When gaseous MoSF2 (name: difluorosulfidomolybdenum) is calculated with ωB97X-D3(BJ), the internuclear separation R(Mo–S) is 2.074 angstrom, the r(Mo-F) (center to ligand) is 1.864 angstrom, the ∠F–Mo–F is 119 degrees and the θ_F-Mo-S is 120 degrees.